Simulation summary

| compound | system | method | remark | average initial-state chemical shift in In 1s binding energy for the 4 sites that are 5-fold coordinated by oxygen, referenced to the mean over all indium sites [eV] | average initial-state chemical shift in In 1s binding energy for the 8 sites that are 6-fold coordinated by oxygen, referenced to the mean over all indium sites [eV] |
|---|---|---|---|---|---|
| a-In-Ga-O (cation ratio In:Ga = 1:5) | 12 In atoms, defect-free, quenched sample 4 | r2SCAN | not checked against measurements; a learned potential made the glass | 0.36 | -0.18 |